Calculated properties

When the removal of one surface atom as ZnF2(g) on rearranged, fluorinated (10-10) surface of wurtzite ZnO with fluorine on it, after exchange of 4.5 oxygen atoms per square nanometer for 2 F each (1.34 nm² cell) is calculated with HSE06//r2SCAN+rVV10 (remark: not checked against measurements; a rebuilt layer, which a real surface needn't reach; an upper bound), the removal energy at the easiest site found, with any ligands taken from the surface is 2.73 eV.

We ran RPBE//r2SCAN+rVV10 on the removal of one surface atom as CuI2(g) on I-covered Cu(111) at a coverage of 13.7 I atoms/nm², starting from the clean surface (0.66 nm² cell) (remark: not checked against measurements; a rebuilt layer, which a real surface needn't reach; an upper bound; r2SCAN+rVV10's magnetism here may be an artefact) and found that its removal energy at the easiest site found, with any ligands taken from the surface is 0.89 eV.

We ran HSE06//r2SCAN+rVV10 on the removal of one surface atom as SiF(g) on H-terminated Si(110) (one H per top Si atom) with 0.8 H per nm² replaced by F (1.25 nm² cell) (remark: not checked against measurements; an upper bound) and found that its removal energy at the easiest site found, with any ligands taken from the surface is 5.35 eV.

We ran RPBE//r2SCAN+rVV10 on the removal of one surface atom as AlF3(g) on NiAl(110) + 13.0 F/nm² (adsorbed on the bare surface) (0.92 nm² cell) (remark: not checked against measurements; a rebuilt layer, which a real surface needn't reach; an upper bound) and found that its removal energy at the easiest site found, with any ligands taken from the surface is 1.58 eV.

When the removal of one surface atom as AlBr3(g) on rearranged configuration of the OH-covered amorphous Al2O3 surface after exchange of 3.6 OH groups per nm² for Br (1.11 nm² cell) is calculated with rev-vdW-DF2//r2SCAN+rVV10 (remark: not checked against measurements; a rebuilt layer, which a real surface needn't reach; an upper bound; one patch of a glass that a learned potential made), the removal energy at the easiest site found, with any ligands taken from the surface is 5.69 eV.

We ran RPBE//r2SCAN+rVV10 on the removal of one surface atom as HfCl4(g) on rearranged form of bare monoclinic HfO2(001), after adsorbing 11.4 HCl per nm² (1.05 nm² cell) (remark: not checked against measurements; a rebuilt layer, which a real surface needn't reach; an upper bound) and found that its removal energy at the easiest site found, with any ligands taken from the surface is 0.36 eV.

We ran HSE06//r2SCAN+rVV10 on the removal of one surface atom as InF3(g) on fluorinated bixbyite In2O3(111) (3.4 bridging F/nm²) after adsorption of 2.3 HF/nm² (1.78 nm² cell) (remark: not checked against measurements; a rebuilt layer, which a real surface needn't reach; an upper bound) and found that its removal energy at the easiest site found, with any ligands taken from the surface is 3.71 eV.

We ran HSE06//r2SCAN+rVV10 on the removal of one surface atom as GeI(g) on Si0.5Ge0.5(100)-(2×1), with one H on each dimer atom, after replacing 0.8 H per nm² by I (1.23 nm² cell) (remark: not checked against measurements; an upper bound; one random arrangement of the alloy) and found that its removal energy at the easiest site found, with any ligands taken from the surface is 5.10 eV.

When the removal of one surface atom as GeCl2(g) on originally adsorbate-free Ge(100) with buckled dimer rows in p(2×2) order, with 6.3 HCl nm⁻² added by adsorption (1.28 nm² cell) is calculated with HSE06//r2SCAN+rVV10 (remark: not checked against measurements; a rebuilt layer, which a real surface needn't reach; an upper bound), the removal energy at the easiest site found, with any ligands taken from the surface is 0.51 eV.

We ran r2SCAN+rVV10 on the removal of one surface atom as RuCl3(g) on initially bare Ru(0001), after adsorbing 11.9 Cl per nm² (0.76 nm² cell) (remark: not checked against measurements; an upper bound) and found that its removal energy at the easiest site found, with any ligands taken from the surface is 4.07 eV.

When the removal of one surface atom as H2O(g) on anatase TiO2 (001), hydroxylated with 4.7 terminal OH per nm², at a HCl coverage of 6.2 per nm² (1.28 nm² cell) is calculated with r2SCAN+rVV10 (remark: not checked against measurements; an upper bound), the removal energy at the easiest site found, with any ligands taken from the surface is 0.83 eV.

When the removal of one surface atom as PtCl4(g) on Cl-covered Pt(110) at a coverage of 18.4 Cl atoms/nm², starting from the clean surface (0.87 nm² cell) is calculated with RPBE//r2SCAN+rVV10 (remark: not checked against measurements; a rebuilt layer, which a real surface needn't reach; an upper bound), the removal energy at the easiest site found, with any ligands taken from the surface is 1.90 eV.

We ran RPBE//r2SCAN+rVV10 on the removal of one surface atom as H2O(g) on hydroxylated rutile SnO2(110), with 4.7 terminal OH and 4.7 bridging OH per nm², after adsorbing 6.2 HCl per nm² (1.29 nm² cell) (remark: not checked against measurements; an upper bound; sensitive to the slab's thickness) and found that its removal energy at the easiest site found, with any ligands taken from the surface is 0.60 eV.

When the removal of one surface atom as H2O(g) on hydroxylated β-Ga2O3(010) (5.8 terminal and 5.8 bridging OH/nm²) after adsorption of 2.9 HCl/nm² (1.37 nm² cell) is calculated with r2SCAN+rVV10 (remark: not checked against measurements; an upper bound), the removal energy at the easiest site found, with any ligands taken from the surface is 0.68 eV.

When the removal of one surface atom as Mo(g) on H-covered Mo(110) at a coverage of 14.3 H atoms/nm², starting from the clean surface (0.84 nm² cell) is calculated with RPBE//r2SCAN+rVV10 (remark: not checked against measurements; an upper bound), the removal energy at the easiest site found, with any ligands taken from the surface is 7.13 eV.

We ran r2SCAN+rVV10 on the removal of one surface atom as CH(g) on initially unpassivated, dimerized diamond (100) in the symmetric (2×1) structure, after adsorbing 4.0 hydrogen atoms per nm² (1.01 nm² cell) (remark: not checked against measurements; an upper bound; its electronic state is in doubt; r2SCAN+rVV10's magnetism here may be an artefact) and found that its removal energy at the easiest site found, with any ligands taken from the surface is 10.19 eV.

When the removal of one surface atom as Rh(g) on O-covered Rh(100) at a coverage of 13.9 O atoms/nm², starting from the clean surface (1.15 nm² cell) is calculated with RPBE//r2SCAN+rVV10 (remark: not checked against measurements; a rebuilt layer, which a real surface needn't reach; an upper bound; its electronic state is in doubt; r2SCAN+rVV10's magnetism here may be an artefact), the removal energy at the easiest site found, with any ligands taken from the surface is 6.56 eV.

When the removal of one surface atom as ZrF4(g) on reconstructed, F-bearing fluorinated monoclinic ZrO2(-111) after substitution of F for O (1.5 O sites per nm², 2 F per site) (1.33 nm² cell) is calculated with r2SCAN+rVV10 (remark: not checked against measurements; a rebuilt layer, which a real surface needn't reach; an upper bound), the removal energy at the easiest site found, with any ligands taken from the surface is 2.72 eV.

When the removal of one surface atom as AlH(g) on H-covered Al(111) at a coverage of 14.5 H atoms/nm², starting from the clean surface (0.83 nm² cell) is calculated with rev-vdW-DF2//r2SCAN+rVV10 (remark: not checked against measurements; a rebuilt layer, which a real surface needn't reach; an upper bound), the removal energy at the easiest site found, with any ligands taken from the surface is 3.06 eV.

We ran r2SCAN+rVV10 on the removal of one surface atom as H2O(g) on α-cristobalite SiO2(101) with 4.9 Q3 silanols per nm² before adsorption, after taking up 3.7 HCl per nm² (1.63 nm² cell) (remark: not checked against measurements; an upper bound) and found that its removal energy at the easiest site found, with any ligands taken from the surface is 1.15 eV.

When the removal of one surface atom as CH4(g) on 4H-SiC(0001), with one H on each top Si atom, after adsorbing 6.1 H per nm² (0.98 nm² cell) is calculated with r2SCAN+rVV10 (remark: not checked against measurements; a rebuilt layer, which a real surface needn't reach; an upper bound; on the hexagonally stacked one of this polytype's two terraces), the removal energy at the easiest site found, with any ligands taken from the surface is 3.00 eV.

When the removal of one surface atom as NH3(g) on AlN(10-10), with one OH on each top Al and one H on each top N, after adsorbing 1.1 HF per nm² (0.93 nm² cell) is calculated with HSE06//r2SCAN+rVV10 (remark: not checked against measurements; a rebuilt layer, which a real surface needn't reach; an upper bound; the starting surface has a lower form), the removal energy at the easiest site found, with any ligands taken from the surface is 0.38 eV.

When the removal of one surface atom as ZnCl2(g) on amorphous InGaZnO4 with 6.0 oxygen atoms per nm² of its clean surface exchanged for chlorine at 2 Cl per O (1.16 nm² cell) is calculated with HSE06//r2SCAN+rVV10 (remark: not checked against measurements; a rebuilt layer, which a real surface needn't reach; an upper bound; one patch of a glass that a learned potential made), the removal energy at the easiest site found, with any ligands taken from the surface is 1.12 eV.

When the removal of one surface atom as RuBr(g) on initially bare RuAl(110), after adsorbing 12.0 Br per nm² (1.00 nm² cell) is calculated with rev-vdW-DF2//r2SCAN+rVV10 (remark: not checked against measurements; a rebuilt layer, which a real surface needn't reach; an upper bound; r2SCAN+rVV10's magnetism here may be an artefact), the removal energy at the easiest site found, with any ligands taken from the surface is 6.83 eV.